Calculated properties

Sr<sub>3</sub>CaZn<sub>2</sub>N<sub>4</sub> [No. 38] was studied in GGA-PBEsol, where its avg. distance from Sr to its 5 NNs equals 2.640 Å.